DFT results

Compound & Case & Method & Remark & Result \\
\hline
Mo(CO)₆(ads) on O-precovered Mo(321) with an O areal density of 10.8 × 10^14 cm⁻² & 1.67 nm² cell & RPBE//rev-vdW-DF2 & the same calculation in rev-vdW-DF2 missed its lab check on clean surfaces; an adsorbed state may be short-lived; it binds differently on the clean surface & adsorption energy difference from the bare surface (positive if weaker) 2.67 eV \\
clean Cu(111) & Nb atom (bonded to 5 F, and to Cu of the surface) of intact adsorbed NbF5, coverage 1.14 per nm² & r2SCAN on r2SCAN+rVV10 geometries & - & net Bader charge of the niobium atom in the ground state 2.94 e; Nb Bader charge (core-hole state, incl. hole charge) 2.57 e; adsorbate's uptake of Bader electrons in response to core ionisation (overstates the charge transfer) 1.17 \\
SiO₂/Si(110) stack & interstitial H (charge -1; 0.3 Å into the Si from the interface; nearest its centre are H at 0.0 Å, Si at 1.6 Å and O at 2.3 Å) in a stack & PBEsol on HSE06 geometries & atoms' shifts narrowly missed their lab check; one small model of the interface & defect-induced initial-state Si 2p core-level shift for one atom 3.0 Å from the defect center -0.27 eV; defect-induced initial-state O 1s core-level shift for one atom 3.1 Å from the defect center -0.35 eV; defect-induced initial-state Si 2p core-level shift for one atom 3.2 Å from the defect center -0.40 eV; defect-induced initial-state O 1s core-level shift for one atom 3.3 Å from the defect center -0.33 eV; defect-induced initial-state O 1s core-level shift for one atom 3.5 Å from the defect center -0.34 eV; defect-induced initial-state Si 2p core-level shift for one atom 3.7 Å from the defect center -0.29 eV \\
one Sr atom on free-standing monolayer 1H-WS2 with two neighbouring empty S columns & where it lands, in a periodic sheet of 77 atoms & HSE06+rVV10 on r2SCAN+rVV10 geometries & - & HOMO energy referenced to vacuum at the atom-bearing face -4.86 eV; E_LUMO − E_vac (atom side) -3.68 eV \\